{"formula": "AlTi", "sg": "P4/mmm, #123", "case": "oxygen interstitial, most stable position, O coordination: 1 Al + 4 Ti, O precursor: H2O, by-product: H2", "xc": "RPBE on rescaled r2SCAN geometries", "remark": "not checked against measurements; run without spin, though r2SCAN would give the crystal moments", "solution energy E_sol excluding zero-point energy [eV]": -0.66, "E_sol incl. r2SCAN ZPE [eV]": -0.87}
{"formula": "phosphosilicate glass with one P to eight Si (modelled as Si32P4O74)", "case": "one H2 molecule, at one cell's lowest site, centred 3.02 Å from the nearest atom of the undisturbed glass, closest contact H to O 2.79 Å", "xc": "rev-vdW-DF2 on r2SCAN+rVV10 geometries", "remark": "not checked against measurements; the glass is a bond-switching model", "dissolution energy (referenced to the free gas, negative if favorable) [eV]": -0.17}
{"formula": "CoSi2", "sg": "Fm-3m, #225", "case": "substitutional tin on the cobalt site, element-rich limits at μi = μi(pure element) or where a vacancy formation energy reaches zero, other compounds neglected", "xc": "r2SCAN", "remark": "not checked against measurements", "solution energy of Sn under Co-rich conditions, relative to bulk Sn [eV]": 3.87, "solution energy of Sn under Si-rich conditions, relative to bulk Sn [eV]": 2.64}
{"formula": "an extra Co atom in hydrogenated amorphous silicon carbide (SiC:H) with 42% H", "case": "charge +2, Fermi level at mid-gap, mean over cells' lowest sites", "xc": "PBEsol on r2SCAN geometries", "remark": "not checked against measurements; the glass is a bond-switching model; charge or spin leaves the guest in some cells; this method may prefer other sites", "formation energy in the Co-rich limit (bulk Co reference) [eV]": 3.96, "formation energy with μ_Co set to the energy of an isolated Co atom [eV]": -1.86}
{"formula": "an extra Cu atom in amorphous Si2N2O", "case": "charge 0, mean over cells' lowest sites", "xc": "HSE06 on r2SCAN geometries", "remark": "not checked against measurements; a learned potential made the glass; charge or spin leaves the guest in some cells; the guest binds to a flaw of the glass in some cells", "formation energy with μ_Cu set to the energy of an isolated Cu atom [eV]": -1.11}
{"formula": "amorphous Si46N32C26H28 (SiCN:H, [H] = 21 at.%)", "case": "one H2O molecule, most favorable site in one cell, center to nearest glass atom 2.14 Å before insertion, shortest contact after insertion 2.00 Å for H–N", "xc": "r2SCAN on r2SCAN+rVV10 geometries", "remark": "not checked against measurements; the glass is a bond-switching model; for the intact gas, which may also react with the glass", "dissolution energy (referenced to the free gas, negative if favorable) [eV]": -0.54}
{"formula": "amorphous SiO2 with one added In atom", "case": "net charge +1, Fermi energy at midgap, cell average over ground-state sites", "xc": "r2SCAN+rVV10 on r2SCAN geometries", "remark": "not checked against measurements; a learned potential made the glass", "formation energy in the In-rich limit (bulk In reference) [eV]": 0.29, "formation energy with μ_In set to the energy of an isolated In atom [eV]": -2.35}
{"formula": "W", "sg": "Im-3m, #229", "case": "substitutional silver dopant", "xc": "r2SCAN", "remark": "not checked against measurements", "Ag defect formation energy (reference: elemental bulk Ag) [eV]": 2.60}
{"formula": "CuAl2", "sg": "I4/mcm", "case": "Sn on Cu's site, rich limits set by the pure elements or spontaneous vacancies, ignoring other compounds", "xc": "r2SCAN", "remark": "not checked against measurements", "solution energy of Sn under Cu-rich conditions, relative to bulk Sn [eV]": 2.24, "solution energy of Sn under Al-rich conditions, relative to bulk Sn [eV]": 1.76}
{"formula": "AlTiN2", "sg": "I4_1/amd, #141", "case": "substitutional silver on the aluminum site, ordered phase of the alloy", "xc": "r2SCAN", "remark": "not checked against measurements", "dissolution energy of Ag with elemental bulk Ag and Al as reference states [eV]": 5.31}
{"formula": "Cu", "sg": "Fm-3m, #225", "case": "S bound to a monovacancy, S coordination: 12 Cu, incl. E_f(vacancy), S source: H2S, H2 released", "xc": "r2SCAN", "remark": "not checked against measurements", "solution energy E_sol excluding zero-point energy [eV]": 0.89, "dissolution energy including zero-point vibrational energy [eV]": 0.77}
{"formula": "TiC", "sg": "Fm-3m, #225", "case": "substitutional gold on the titanium site, element-rich limits at μi = μi(pure element) or where a vacancy formation energy reaches zero, other compounds neglected", "xc": "RPBE on r2SCAN geometries", "remark": "not checked against measurements", "solution energy of Au under Ti-rich conditions, relative to bulk Au [eV]": 5.60, "solution energy of Au under C-rich conditions, relative to bulk Au [eV]": 5.10}
{"formula": "Zn interstitial in hydrogenated amorphous silicon carbonitride (a-SiCN:H, 39 at.% H)", "case": "net charge 0, mean of per-cell minimum-energy sites", "xc": "PBEsol on r2SCAN geometries", "remark": "not checked against measurements; the glass is a bond-switching model", "formation energy in the Zn-rich limit (bulk Zn reference) [eV]": 0.88, "formation energy with μ_Zn set to the energy of an isolated Zn atom [eV]": -0.70}
{"formula": "TiN", "sg": "Fm-3m, #225", "case": "sulfur interstitial, lowest-energy site, S kicks out N and occupies its site, S coordinated by 6 Ti and 6 N, host N displaced off-lattice, S referenced to gas-phase S2", "xc": "RPBE on rescaled r2SCAN geometries", "remark": "not checked against measurements; the small cell strains the interstitial, raising its energy", "solution energy E_sol excluding zero-point energy [eV]": 6.50, "E_sol incl. r2SCAN ZPE [eV]": 6.56}
{"formula": "an extra Cu atom in densified amorphous SiO2", "case": "charge -1, Fermi level at mid-gap, mean over cells' lowest sites", "xc": "HSE06 on r2SCAN geometries", "remark": "not checked against measurements; the glass is a bond-switching model", "formation energy with μ_Cu set to the energy of an isolated Cu atom [eV]": 1.10}
{"formula": "non-crystalline SiO2", "case": "one Kr atom, most favorable site in one cell, center to nearest glass atom 3.26 Å before insertion, shortest contact after insertion 3.30 Å for Kr–O", "xc": "r2SCAN+rVV10", "remark": "not checked against measurements; a learned potential made the glass", "dissolution energy (referenced to the free gas, negative if favorable) [eV]": -0.33, "E_sol(with ZPE) − E_sol(without ZPE) [eV]": 0.01}
{"formula": "hydrogenated amorphous silicon nitride (SiN:H) with 20% H (modelled as Si44N62H26)", "case": "one Ar atom, at one cell's lowest site, centred 2.73 Å from the nearest atom of the undisturbed glass, closest contact Ar to H 2.73 Å", "xc": "r2SCAN+rVV10", "remark": "not checked against measurements; the glass is a bond-switching model", "dissolution energy (referenced to the free gas, negative if favorable) [eV]": -0.32, "E_sol(with ZPE) − E_sol(without ZPE) [eV]": 0.01}
{"formula": "amorphous MgSiO3 with one added Ru atom", "case": "net charge +2, Fermi energy at midgap, cell average over ground-state sites", "xc": "r2SCAN+rVV10 on r2SCAN geometries", "remark": "not checked against measurements; a learned potential made the glass; the glass settled further in some cells", "formation energy in the Ru-rich limit (bulk Ru reference) [eV]": 4.03, "formation energy with μ_Ru set to the energy of an isolated Ru atom [eV]": -2.64}
{"formula": "non-crystalline Si4O5N2", "case": "one N2 molecule, most favorable site in one cell, center to nearest glass atom 3.06 Å before insertion, shortest contact after insertion 2.93 Å for N–O", "xc": "r2SCAN on r2SCAN+rVV10 geometries", "remark": "not checked against measurements; a learned potential made the glass", "dissolution energy (referenced to the free gas, negative if favorable) [eV]": -0.03}
{"formula": "non-crystalline GeS2", "case": "one He atom, most favorable site in one cell, center to nearest glass atom 3.29 Å before insertion, shortest contact after insertion 3.29 Å for He–S", "xc": "r2SCAN+rVV10", "remark": "not checked against measurements; a learned potential made the glass", "dissolution energy (referenced to the free gas, negative if favorable) [eV]": -0.02, "E_sol(with ZPE) − E_sol(without ZPE) [eV]": 0.02}
{"formula": "an extra Mo atom in amorphous SiOₓ with x = 1.5", "case": "charge 0, mean over cells' lowest sites", "xc": "r2SCAN", "remark": "not checked against measurements; the glass is a bond-switching model", "formation energy in the Mo-rich limit (bulk Mo reference) [eV]": 2.99, "formation energy with μ_Mo set to the energy of an isolated Mo atom [eV]": -2.63}
{"formula": "excess Ge atom dissolved in fluorosilicate glass (SiOF) at 7% F", "case": "net charge +1, Fermi energy at midgap, cell average over ground-state sites", "xc": "HSE06 on r2SCAN geometries", "remark": "not checked against measurements; the glass is a bond-switching model", "formation energy with μ_Ge set to the energy of an isolated Ge atom [eV]": -0.95}
{"formula": "hydrogenated amorphous carbon (a-C:H) with 36% H (modelled as C96H54)", "case": "one Ne atom, at one cell's lowest site, centred 2.61 Å from the nearest atom of the undisturbed glass, closest contact Ne to H 2.61 Å", "xc": "PBE0-D3(BJ) on r2SCAN+rVV10 geometries", "remark": "not checked against measurements; the glass is a bond-switching model", "dissolution energy (referenced to the free gas, negative if favorable) [eV]": -0.09}
{"formula": "an extra Ta atom in amorphous W2N", "case": "relaxed from the largest voids, mean over sites", "xc": "RPBE on r2SCAN geometries", "remark": "not checked against measurements; a learned potential made the glass; the glass settled further at some sites", "formation energy in the Ta-rich limit (bulk Ta reference) [eV]": -0.32}